DFT results

rev-vdW-DF2//r2SCAN+rVV10 gives the removal of one surface atom as SiCl(g) on initially clean Si(100)-p(2×2) with buckled dimers after adsorption of 1.7 Cl atoms per nm² (1.18 nm² cell) (remark: not checked against measurements; an upper bound) a removal energy (at the easiest site found, with any ligands taken from the surface) of 5.56 eV.